Calculated properties

compound	symmetry	system	method	remark	result
ZnS2C2O6F6	R-3, rhombohedral	-	rVV10	doubtful	hole effective mass (harmonic mean over directions) 2.853 m₀
HgZnSe2	I-42d, tetragonal	-	r²SCAN	-	hole effective mass (harmonic mean over directions) 0.141 m₀
U2S3OCl4	R3m, rhombohedral	-	LDA+U	-	hole effective mass (harmonic mean over directions) 2.528 m₀
Cd3HgSe4	Cm, monoclinic	-	r²SCAN	-	hole effective mass (harmonic mean over directions) 0.136 m₀
Ac4Cu3AgO4SeS3	Cm	-	PBEsol	-	hole effective mass (harmonic mean over directions) 0.611 m₀; Ac4Cu4O4SeS3–Ac4Ag4O4SeS3 mixing energy (I4mm endmembers as reference) 9.974 meV atom⁻¹
Li4H16AsP3C4O12	P1, triclinic	-	r²SCAN+D3(BJ)	doubtful	hole effective mass (harmonic mean over directions) 7.227 m₀
Sn2NiF6	P-3	sheet, 2 layers	LDA+U	-	hole effective mass (harmonic mean over directions) 7.468 m₀; highest spin magnetic moment among all atomic sites 1.758 μB
CaTiIrGa	F-43m, cubic	-	PBEsol	doubtful	hole effective mass (harmonic mean over directions) 1.040 m₀
Cd2Zn2Te3S	Cm, monoclinic	-	PBEsol+D3(BJ)	-	hole effective mass (harmonic mean over directions) 0.235 m₀
MgGaAlSe2S2	C2	-	LDA	-	hole effective mass (harmonic mean over directions) 0.502 m₀
Sr3PbTe4	P4/mmm, tetragonal	-	vdW-DF2	-	hole effective mass (harmonic mean over directions) 0.227 m₀
Ga4TeSe2S	Pm, monoclinic	-	PBEsol+D3(BJ)	-	hole effective mass (harmonic mean over directions) 0.293 m₀
BaGeP2	I-42d, tetragonal	-	r²SCAN+SOC	-	hole effective mass (harmonic mean over directions) 0.411 m₀
Hf3SiO8	Immm	-	r²SCAN+rVV10	-	hole effective mass (harmonic mean over directions) 1.703 m₀
YScCu2O4	P-3m1, trigonal	-	r²SCAN+rVV10	doubtful	hole effective mass (harmonic mean over directions) 4.661 m₀
LiScAuAl	F-43m, cubic	-	TASK	-	hole effective mass (harmonic mean over directions) 0.375 m₀
CaMgSn2O6	R3, rhombohedral	-	vdW-DF-C09	doubtful	hole effective mass (harmonic mean over directions) 2.894 m₀
NaPbIrH6	F-43m	-	r²SCAN	doubtful	hole effective mass (harmonic mean over directions) 2.225 m₀
Ba3SrS2H4	Cm, monoclinic	-	r²SCAN	-	hole effective mass (harmonic mean over directions) 0.701 m₀; shear modulus (VRH average) 21.96 GPa; Hill-averaged Young's modulus 55.02 GPa; Ba2SH2–Sr2SH2 mixing energy (P-3m1 endmembers as reference) 9.795 meV atom⁻¹; ν (Hill average) 0.253; isotropic aggregate V_P 4.168 km/s
CsRb3Au4	R-3m	-	PBEsol	doubtful: the gap is so narrow that the bands may be inverted	hole effective mass (harmonic mean over directions) 0.135 m₀
CsScGeBr6	P312, trigonal	-	PBEsol	doubtful	hole effective mass (harmonic mean over directions) 6.096 m₀
SrCa3Ge2O8	Amm2, orthorhombic	-	PBEsol	doubtful: it relaxed to a cell whose proportions differ from the given one's by over 8%	hole effective mass (harmonic mean over directions) 1.248 m₀; Ca2GeO4–Sr2GeO4 mixing energy (I4/mmm endmembers as reference) 9.043 meV atom⁻¹
KPdH	Cmcm, orthorhombic	-	PBEsol	doubtful	hole effective mass (harmonic mean over directions) 1.063 m₀
K2AgAuS2	C2/m, monoclinic	-	PBEsol	-	hole effective mass (harmonic mean over directions) 0.887 m₀; shear modulus (VRH average) 9.52 GPa; Hill-averaged Young's modulus 24.24 GPa; ν (Hill average) 0.274; isotropic aggregate V_P 2.545 km/s